Formula  System  Method  Remark  Initial-state O 1s binding-energy shift (relative to its element's mean in the defect-free film) [eV]  Initial-state O 1s binding-energy shift (relative to the same atom without the defect) [eV]
low-density amorphous InGaZnO4 (5.53 g/cm³)  O atom (bonded to 1 Ga and 2 Zn; 2.73 Å from the defect) at interstitial H (charge -1; as H on metal; nearest metals Zn at 1.7 Å, Zn at 1.7 Å, Ga at 3.3 Å, Zn at 3.5 Å and In at 3.7 Å)  DFT (r2SCAN)  not checked against measurements; a learned potential made the glass; usually not the lowest form at this charge; without the cell's charged background, about 0.2 eV higher per unit of positive charge; with the core hole its sign may differ  -0.79  -0.33